DFT results

| formula | symmetry | case | method | result |
|---|---|---|---|---|
| Pb$_2$TiO$_4$ | I4/mmm, No. 139 | lattice parameters set to Ca$_2$TiO$_4$ values | HSE06 hybrid DFT | average distance from each atom to its closest neighbor 2.012 angstrom; avg. 1NN shell distance (Pb site) 2.282 angstrom |
| TaP | Cmcm, No. 63 | +2% (001) biaxial strain, out-of-plane dimension fixed | r2SCAN meta-GGA | average distance from each atom to its closest neighbor 2.519 angstrom; minimum first-shell distance around P 2.519 angstrom; first-shell P bond distance (max.) 2.929 angstrom |